compound; space group; case; functional; electron band mass [mₑ]
Bi1 Ge1 Na1 Te3; P3m1, No. 156; -1% uniaxial strain along [0001]; SCAN; 0.19